First-principles data

DFT (PBEsol) predicts that Bi2OS2 in Cmc21 has a formation energy of -0.7 eV/atom.
r²SCAN+SOC gives trigonal SnSi6C in #156 a formation energy of 0.4 eV/atom.
r2SCAN meta-GGA gives orthorhombic Y2Ga2BN5 in #44 a formation energy of -0.7 eV/atom.
DFT (PBEsol) predicts that tetragonal MgRb2SiO4 in #121 has a formation energy of -2.2 eV/atom.
r2SCAN meta-GGA gives orthorhombic CdZn2Te3 in #36 a formation energy of -0.6 eV/atom.
DFT (PBEsol) gives tetragonal ZrHf2CN2 in #107 a formation energy of -1.6 eV/atom.
DFT (PBEsol) predicts that trigonal RhLiS2 in #164 has a formation energy of -0.9 eV/atom.
HSE06 hybrid DFT predicts that tetragonal Zr2ScMg in #99 (remark: doubtful: it includes the strain energy of another functional's geometry) has a formation energy of 0.0 eV/atom.
r2SCAN meta-GGA gives tetragonal PtRh2ScB in #123 a formation energy of -0.9 eV/atom.
MACE-MPA-0 (machine-learned potential) predicts that orthorhombic CuLaOS in #67 has a formation energy of -2.1 eV/atom.
HSE06 hybrid DFT gives cubic In5Mg3Au4 in #215 a formation energy of -0.4 eV/atom.
N12 predicts that monoclinic BiPS2I2 in #6 (remark: doubtful: it includes the strain energy of another functional's geometry) has a formation energy of -0.2 eV/atom.